Simulation summary

With DD-PBE0 on HSE06 geometries, we obtain for osmium at the titanium position in antiferrodistortive O3SrTi (charge +1, spin 3/2, about C1 symmetry, nucleus: Ti with 6 O at 1.87 to 2.04 Å, 3.93 Å from the atom with the most spin, mean of 3 alike) (remark: hardly checked against measurements for such a metal; some of the distortion may be the host's own) a ⁴⁷Ti isotropic hyperfine coupling constant of 0.66 MHz and an axial component of the ⁴⁷Ti hyperfine tensor, (A∥ − a_iso)/2 of -0.05 MHz. Calculations on a pair made of titanium at the aluminum position and zirconium at the aluminum position in wurtzite AlN [P63mc] (charge +1, spin 1/2, about Cs symmetry, nucleus: Ti with 4 N at 1.94 to 2.07 Å, part of the defect and with the most spin) with HSE06 (remark: transition-metal guests' couplings missed their lab check; much of the isotropic part may be the PAW potential's error; the orbital term is left out, and may be large) yield a ⁴⁷Ti isotropic hyperfine coupling constant of 35.7 MHz. With HSE06, we obtain for Al on Ti's site next to interstitial H in rutile TiO2 [P42/mnm] (charge +1, spin 1/2, about C1 symmetry, nucleus: Ti with 6 O at 1.83 to 2.16 Å, 2.14 Å from the atom with the most spin) a ⁴⁷Ti isotropic hyperfine coupling constant of 3.09 MHz, an axial component of the ⁴⁷Ti hyperfine tensor, (A∥ − a_iso)/2 of -0.20 MHz, a ⁴⁷Ti quadrupolar coupling constant of 19.3 MHz, a quadrupolar asymmetry parameter η_Q of 0.59, a Voronoi spin population of the atom of -0.017 electrons and a local s-channel spin population (PAW-sphere projection) of -0.001 electrons. Calculations on Al on Hf's site next to Ti on Hf's site in HfO2 [Pca21] (charge 0, spin 1/2, about C1 symmetry, nucleus: Ti with 7 O at 1.84 to 2.70 Å, part of the defect, 2.7 Å from the atom with the most spin) with PBEsol on HSE06 geometries (remark: transition-metal guests' couplings missed their lab check; a lower, rearranged state exists; the electron may be partly the host's own) yield a ⁴⁷Ti isotropic hyperfine coupling constant of 0.84 MHz and an axial component of the ⁴⁷Ti hyperfine tensor, (A∥ − a_iso)/2 of -0.07 MHz.